Computed values

Calculations on La2InGaO6 [C2/m] with HSE06 hybrid DFT (remark: doubtful: the cell and its end members may not have kept one structure) yield a mixing energy relative to LaInO3 and LaGaO3 in the Imma structure of 14.67 meV/atom.